[r2SCAN-D4//ωB97X-D3(BJ)] gas-phase MnI⁺ production via e⁻ + MnI(CO) → MnI⁺ + CO + 2e⁻ (remark: not checked against measurements): minimum energy thermochemically required for the reaction at 0 K = 8.58 eV
[r2SCAN ΔSCF on r2SCAN+rVV10 geometries] bare Cu(111), C atom (bonded to 3 H and In; one of 3 alike) of intact adsorbed InMe3, coverage 1.14 per nm² (remark: not checked against measurements; at best metastable, as a reacted form is lower): C 1s core-level shift (CLS) referenced to C with 3 H and one In as bonded neighbors in the free TMIn molecule, corrected by adding the work function of the adsorbate-free surface = -1.92 eV, initial-state part of the C 1s shift (relative to C bonded to 3 H and In in gaseous InMe3, after adding the adsorbate-free surface's work function) = 0.45 eV, final-state (screening) part of the C 1s shift (relative to C bonded to 3 H and In in gaseous InMe3, after adding the adsorbate-free surface's work function) = -2.37 eV